DFT results

crystal & space group & case & theory & remark & result \\
\hline
the reaction NHN* → N2* + H* on Ru(10-15) & - & - & harmonic transition-state theory on rev-vdW-DF2 & this method missed its lab check on barriers & decadic logarithm of the forward rate coefficient in s⁻¹ at 200 °C 3.5; decadic logarithm of the forward rate coefficient in s⁻¹ at 300 °C 5.3; decadic logarithm of the forward rate coefficient in s⁻¹ at 400 °C 6.5; log10 of the reverse reaction rate per site in s⁻¹ at unit coverages and 300 °C 1.7 \\
monoclinic HfO$_2$ & P2$_1$/c, #14 & $\mathrm{V_{O}}$-$\mathrm{F_{O}}$ associate, charge 0, spin 1/2, on the O site with 4 Hf at a mean 2.20 Å and the O site with 3 Hf at a mean 2.08 Å, about C1 symmetry, nucleus: Hf with 5 O at 2.09 to 2.22 Å and 1 F at 2.21 Å, with the most spin & r2SCAN on HSE06 geometries & - & N↑ − N↓ in the atom's Voronoi cell 0.330 electrons \\
hydroxylated α-cristobalite SiO$_2$(101) (single silanols, 4.9 OH/nm²) & - & band of the umbrella of CH3 bonded to N (2 modes per cell) at the reacting site after the step O-Hf(C5H5)(NMe2)2* → O-HfH(C5H5)(NMe2)* + MeN=CH2 (earlier: HfCp(NMe2)3 binds at O-H and loses NMe2 as HNMe2), 1.6 nm² surface cell & r2SCAN+rVV10 & such values missed their lab check in r2SCAN+rVV10; the product may have lower forms & minimum harmonic wavenumber among the band's modes 1427 1/cm; maximum harmonic wavenumber among the band's modes 1455 1/cm \\
Mo(OH)Cl$_4$* → MoCl$_4$* + OH* on Si-terminated tetragonal MoSi$_2$(112) & - & - & r2SCAN+rVV10//rev-vdW-DF2 & this method puts whole depositions too far uphill & energy change of the surface reaction, each species adsorbed on its own -0.34 eV \\
interstitial H in amorphous InGaZnO4 of low density (5.53 g/cm³) & - & 168-atom sample no. 7 & HSE06 + transition-state theory with r2SCAN prefactors & a learned potential made the glass; the activation energy is too high, to judge by measurements & lg(D / cm² s⁻¹) at 100 °C for q = +1 -17.0; lg(D / cm² s⁻¹) at 200 °C for q = +1 -13.7; lg(D / cm² s⁻¹) at 300 °C for q = +1 -11.5; lg(D / cm² s⁻¹) at 400 °C for q = +1 -10.0 \\
gaseous SiMe2(OtBu) & - & name: (tert-butoxo)dimethylsilicon & ωB97M-V//ωB97X-D3(BJ) & not checked against measurements & vertical IE 6.86 eV; ionization energy (adiabatic) 5.59 eV; vertical electron affinity (VEA) 0.37 eV; AEA 1.05 eV; anion VDE 1.60 eV \\
gas-phase reaction BiMe2(NHtBu) → BiMe2 + NHtBu & - & - & a collision-limit estimate on r2SCAN-D4//PBE0-D3(BJ) & not checked against measurements & log10 of the upper-bound first-order rate constant (s⁻¹) in the high-pressure limit at 200 °C -1.7; log10 of the upper-bound first-order rate constant (s⁻¹) in the high-pressure limit at 300 °C 2.0; log10 of the upper-bound first-order rate constant (s⁻¹) in the high-pressure limit at 400 °C 4.6 \\
amorphous oxide with a metal composition of In:Ga:Zn = 1:1:2 & - & O atom (neighbours Ga at 1.84 Å (which has 4 O), Zn at 2.06 Å (5 O), Zn at 2.08 Å (5 O), Zn at 2.15 Å (4 O)), undefected host, quenched structure no. 3, broadening width 1 eV, energies corrected to reproduce the experimental peak in ZnO & LAK with a full core hole on r2SCAN geometries & such values missed their lab check; a learned potential made the glass & onset energy of the oxygen K-edge NEXAFS spectrum at the 0.25 Mb level 532.02 eV; intensity-weighted mean energy of the O K-edge absorption (528–548 eV) 538.28 eV; O K-edge NEXAFS peak position (1st of 2) 535.8 eV; O K-edge absorption peak energy (2nd of 2 peaks) 540.3 eV \\
amorphous silicon oxycarbide with 9% C and no H (modelled as Si42C10O64) & - & one HCl molecule, at one cell's bottleneck, in a ring of 12 Si, 1 C and 11 O atoms, centred 2.72 Å from the nearest atom of the undisturbed glass, closest contact H to O 1.94 Å & r2SCAN+rVV10 & not checked against measurements; the glass is a bond-switching model; for the intact gas, which may also react with the glass; the top is approximate, as no saddle converged & E$_a$ for permeation (highest transition state on the easiest route through the glass vs. the free gas) -0.17 eV; activation energy for diffusion, from the most stable site to the top of the easiest path through the glass 0.27 eV; ZPE correction to the permeation barrier 0.06 eV \\
H-terminated Si(110) (one H per surface Si atom) & - & band of the bend of SiH bonded to three Si (8 modes per cell) at the reacting site after the step Si-H* + MoO2Cl2 → Si-MoO2Cl* + HCl, 1.3 nm² surface cell & rev-vdW-DF2 & not checked against measurements; the product may have lower forms & infrared intensity per cell for polarization perpendicular to the surface 4.1 km/mol \\
gas-phase reaction SiI3N(CH3)2 → CH3NCH2 + SiHI3 & - & - & PBE0-D3(BJ) & the same calculation in ωB97M-V missed its lab check on main-group barriers & Eyring activation enthalpy at 298 K (single step) 285.0 kJ mol⁻¹; S(TS) − S(reactants) at 298 K and 1 bar, single step -1 J/(mol K) \\
Ru monomer on Co(0001) with a quarter of the first-layer atoms replaced by W & - & - & RPBE & functionals disagree on its spin; the added element's arrangement is assumed & adatom–W bond length (shortest) at the most stable site 2.33 Å; adatom z coordinate at its ground-state site, with the clean surface's topmost atom at z = 0 1.84 Å; net Bader charge at the lowest-energy adsorption site -0.23 e; absolute Hirshfeld spin moment of the adatom at its most stable site 0.83 Bohr magnetons \\
gaseous RuO2H2 & - & name: dihydridodioxoruthenium & ωB97X-D3(BJ) & - & vibrational zero-point energy 0.591 eV; lowest harmonic vibrational frequency 286 1/cm; largest harmonic wavenumber 2257 1/cm \\
the reaction CH2C(CH2)NH2* → CH2C(CH2)NH* + H* on Ni-terminated δ-Ni2Si(100) (axes b < a < c) & - & - & harmonic transition-state theory on r2SCAN+rVV10//rev-vdW-DF2 & the same calculation in rev-vdW-DF2 missed its lab check on barriers & decadic logarithm of the forward rate coefficient in s⁻¹ at 200 °C 0.9; decadic logarithm of the forward rate coefficient in s⁻¹ at 300 °C 3.1; decadic logarithm of the forward rate coefficient in s⁻¹ at 400 °C 4.7; log10 of the reverse reaction rate per site in s⁻¹ at unit coverages and 300 °C 5.9 \\
bare Mo(110) & - & MoOF4 adsorbed on a full inhibitor layer of bis(dimethylamino)dimethylsilane (bound by SiMe2(NMe2)2 → SiC6H17N2* + ½ H2; 2.0 per nm²), 1.54 nm² cell, gas at 10 Pa & transition-state theory on optB88-vdW//r2SCAN+rVV10 & not checked against measurements; the inhibitors move aside, over an unknown barrier; with estimated vibrations & log10 of the equilibrium fractional coverage by the intact molecule at 400 °C, ignoring reactions 0.0 \\
amorphous In-Ga-Zn oxide (In:Ga:Zn = 2:1:1) & - & In atom (with a share of the trapped electrons; neighbours O at 2.11, 2.13 and 2.31 Å; nearest metal In at 2.95 Å; 3.27 Å from the defect) at interstitial H (charge -1; as a hydroxyl; nearest metals In at 2.4 Å, In at 2.6 Å, Zn at 2.6 Å, In at 2.6 Å and In at 3.3 Å) & HSE06 on r2SCAN geometries & such values missed their lab check, which had only other elements; a learned potential made the glass; it may ionize in a larger cell; metals trap two of the electrons, and in HSE06 such forms are almost never as stable as charge +1 & C_Q (e²qQ/h) of ¹¹⁵In 312 MHz; asymmetry parameter of the nuclear quadrupole interaction 0.58 \\